Computed values

adsorbed H atom on the Si-terminated Mo₃Si(110) surface precovered with 11.1 C atoms/nm², surface cell area 1.35 nm² by rev-vdW-DF2 (remark: this method missed its lab check on clean surfaces; the surface itself rearranges; the layer rearranges into a lower form than its reference; may include a further rebuilding of the surface) => formation energy relative to H₂(g) -0.37 eV, adsorption energy penalty vs. the clean surface (positive = weaker binding) -0.28 eV
beta-Si3N4 [P63/m], C on Si's site next to C on Si's site, net spin 0 μB at charge 0 and 1 μB at charge -1, in a metastable form at charge 0 by DFT (r2SCAN) (remark: one charge is never the lowest (negative U); the pair isn't bound at some charges) => configuration coordinate displacement ΔQ for the 0/-1 transition 0.94 amu^½ Å, max. atomic displacement, 0/-1 0.12 angstrom
α-cristobalite SiO2(101) with 4.9 single silanols per nm², reaction Ge-O-H* + GaMe3 → Ge-O-GaMe2* + CH4 (next cycle's ligand exchange; following O-H* + GeCl4 → O-GeCl3* + HCl and then O-GeCl3* + H2O → O-GeCl2(OH)* + HCl and then O-GeCl2(OH)* + H2O → O-GeCl(OH)2* + HCl and then O-GeCl(OH)2* + H2O → O-Ge(OH)3* + HCl; the grafted Ge is bonded to one O of the surface), 1.63 nm² cell by r2SCAN+rVV10 => top of the slab's occupied states referenced to vacuum before the step -8.07 eV, pre-reaction slab LUMO (vs. vacuum) -1.61 eV, transition-state shift in the cell's outward dipole with respect to the surface before the reaction step -0.02 e Å
zinc-blende boron monophosphide, Pdᵢ center by r2SCAN with HSE06 band edges (remark: a lower state may be missing) => zero-phonon energy for electron capture at a centre of charge +1 1.59 eV
a free-standing (111) film of 5 cation layers cut from rhombohedral (R3) HfO2, indexed on a 5.1 × 5.1 × 5.1 Å cell, with 2 × (O replaced by NH) on each face per 44 Å² cell, faces named by its polarization as cut by r2SCAN+rVV10 (remark: not checked against measurements; the film left that phase as it relaxed, and what it became depends on the search) => mean cation q_Bader (cation layer 1 from the +P face) 2.62 e, mean cation q_Bader (cation layer 2 from the +P face) 2.68 e, mean cation q_Bader (cation layer 3 from the +P face) 2.68 e, mean cation q_Bader (cation layer 4 from the +P face) 2.68 e, mean cation q_Bader (cation layer 5 from the +P face) 2.62 e
bare AlN(10-10), ordered monolayer of the phosphonic acid C11H25O4P (R-PO(OH)2 → RPO3H* + H*, R = 11-hydroxyundecyl, H* on a surface anion), 4.32 molecules per nm², 2 per cell by rev-vdW-DF2 (remark: this kind of calculation missed its lab check; such tilts were far too large; protons moved, so the layer isn't quite the equation's product; the molecules pull a cation off the surface, and may etch it) => average tail tilt angle from the surface normal 41.5 degrees
ordered Hf₀.₅Zr₀.₅O₂ [Pc], Si_Hf–Si_Hf, polar orthorhombic phase, Hf and Zr in alternate (001) planes, charge -1, spin 1/2, about C1 symmetry, nucleus: Hf with 7 O at 2.04 to 2.33 Å, 3.53 Å from the atom with the most spin by r2SCAN on HSE06 geometries (remark: this charge is never the stable one) => net spin within the atom's Voronoi cell 0.010 electrons
amorphous mixed oxide of indium, gallium and zinc in the atomic proportions 1:2:1, O atom (bonded to 3 Ga; 3.06 Å from the defect) at interstitial H (charge +1; as a hydroxyl; nearest metals Ga at 2.5 Å, Ga at 2.5 Å, Zn at 2.9 Å, In at 3.0 Å and In at 4.0 Å) by DFT (r2SCAN) (remark: such values missed their lab check; a learned potential made the glass; includes a lasting rearrangement of the glass) => C_Q(¹⁷O) 4.18 MHz, asymmetry parameter of the nuclear quadrupole interaction 0.78